DFT results

near-interface oxygen vacancy in a-La₂O₃/a-HfO₂, within a-La₂O₃, 4.5 Å beyond interface 2, first shell of 4 La
functional: HISS
remark: one site in one model; shallow levels aren't counted; a lower structure may be missing
most stable defect charge state with the Fermi energy at the amorphous La₂O₃ valence-band edge: 2 e
q(EF = E_CBM), a-La₂O₃: 0.00 e

O vacancy with 2 added H atoms near the amorphous La₂O₃/amorphous SiO₂ interface, d_int = 6.0 Å (in a-SiO₂, from interface #1)
functional: HISS
remark: one site in one model; shallow levels aren't counted; the passivant doesn't stay bonded at the defect; includes a wider rearrangement of the stack
most stable defect charge state with the Fermi energy at the amorphous La₂O₃ valence-band edge: 4 e
q(EF = E_CBM), a-La₂O₃: 0.00 e